{"compound": "Fr2HgTe2", "space_group": "C2/m", "method": "r2SCAN+rVV10", "energy above the convex hull [meV/atom]": 1, "mass density [g/cc]": 6.17, "ΔEf with SOC [eV atom⁻¹]": -0.861}